Simulation summary

r²SCAN+rVV10 run on hydroxyl-covered (1̄11) face of monoclinic-phase HfO₂ with 2.3 singly coordinated and 2.3 bridging OH species per nm², MoCl5 adsorbed on a full inhibitor layer of (dimethylamino)trimethylsilane (bound by SiMe3(NMe2) + H* → SiC3H9* + C2H7N; 3.1 per nm²), 1.31 nm² supercell (remark: not checked against measurements) finished: non-dissociative adsorption energy (negative if bound) = -0.46 eV